{"compound": "bare Cu(111)", "system": "reaction Ru(C6H6)(chd) → C12H13Ru* + H* (by C-H scission; Ru(C6H6)(chd) = (benzene)(1,3-cyclohexadiene)ruthenium) at a full inhibitor layer of aniline (bound by aniline → C6H6N* + ½ H2; 5.4 per nm²), 1.48 nm² cell", "method": "rev-vdW-DF2//r2SCAN+rVV10", "remark": "not checked against measurements; a surface atom is drawn up, over an unknown barrier; from a constrained structure, not a true saddle", "energy of the transition state with respect to the separated reactants [eV]": 2.82, "reaction barrier from the adsorbed state [eV]": 3.24, "shift of the transition-state energy by the inhibitor, inhibited less uninhibited surface, each at its best site [eV]": 2.51}
{"compound": "bare Ru(0001)", "system": "reaction HfCl4 → HfCl3* + Cl* at a full inhibitor layer of 1-hexene (bound by BuCHCH2 → C6H11* + ½ H2; 4.4 per nm²), 1.57 nm² cell", "method": "rev-vdW-DF2//r2SCAN+rVV10", "remark": "not checked against measurements; the inhibitors move aside, over an unknown barrier; the top may be a constrained point on the way into the layer", "energy of the transition state with respect to the separated reactants [eV]": 0.88, "shift of the transition-state energy by the inhibitor, inhibited less uninhibited surface, each at its best site [eV]": 3.20}